Calculated properties

crystal & symmetry & functional & result & experiment \\
\hline
CuMg$_2$InTe$_4$ & I-42m, No. 121 & r2SCAN+rVV10 & calculated density 4.84 g/cm3; energy relative to competing phases 24 meV/atom; E$_{coh}$ per atom 3.21 eV/atom & - \\
LiNiO$_2$ & I4$_1$/amd, No. 141 & r2SCAN+U & calculated density 4.91 g/cm3; energy relative to competing phases 30 meV/atom; density of states at the Fermi energy 0.15 per eV per atom & LiNiO2 (layered, R-3m): density 4.7 g/cm³ \\